First-principles data

crystal	theory	log10 of the gate leakage [A/cm²]
2.61 nm HfO2 film on 0.4 nm SiO2 with a top electrode of TiN, 2 N in the oxygen atomic layer and 4 Ir in the contact layer	Tsu-Esaki tunnelling with the PBEsol/HSE06 barrier and PBEsol band mass	-7.03
TiC/2.1 nm HfO2/0.5 nm SiO2 gate stack with 2 Zr in the cap plane, 3 vacancies in the oxygen plane, 4 vacancies in the contact plane, and 2 N and 1 O in the second plane	Tsu-Esaki tunnelling with the PBEsol/HSE06 barrier and PBEsol band mass	-3.99
WC deposited on a bilayer of 2.3-nm-thick HfO2 atop 0.7-nm-thick SiO2	Tsu-Esaki tunnelling with the PBEsol/HSE06 barrier and PBEsol band mass	-4.53